First-principles data

When LaTaON2 (Fmmm) is calculated with HSE06 hybrid DFT, the ΔHf is -2.04 eV per atom.